Simulation summary

DFT (r2SCAN) gives CoNi2Pt (Cm) a theoretical band gap of 0.00 eV.
DFT (r2SCAN) predicts that NaSb(PO4)2 (C2/m) has a mean Bader charge (Na) of 0.92 e, a mean Bader charge (Sb) of 3.24 e, a mean Bader charge (P) of 3.87 e and a mean Bader charge (O) of -1.49 e.